At the HSE06 level, K2LaYO4 (space group P2/m) shows an average volume per atom of 17.3 A^3/atom.
At the PBEsol level, SrMg3PbN4 (space group P1) (P1 order with 46% unlike pairs) (remark: doubtful: it relaxed to a cell whose proportions differ from the given one's by over 8%) shows an average volume per atom of 14.6 A^3/atom.